DFT results

Within DFT-HSE06, a C_Si-C_Si pair in 3C-SiC (space group F-43m) (3C polytype, charge +1, spin 1/2, about Cs symmetry, nucleus: C with 1 C at 1.67 Å and 3 Si at 1.92 to 1.93 Å, 2.53 Å from the atom with the most spin) is found to have an A(¹³C) principal value (smallest in magnitude) of 40.9 MHz, a principal ¹³C hyperfine coupling constant of intermediate magnitude of 41.0 MHz, a ¹³C hyperfine principal value Azz (largest in magnitude) of 57.6 MHz and a core spin-polarisation contribution to the ¹³C Fermi contact term of -4.88 MHz.